DFT results

Q: What does DFT (PBEsol) give for FeNi2HgN [P4/mmm]?
A: The magnetic moment is 0.41 Bohr magnetons per atom.

Q: What does HSE12s give for Zr2VAl3 [R-3m] (uniaxial [0001] strain of +2.4%)?
A: The magnetic moment is 0.30 Bohr magnetons per atom.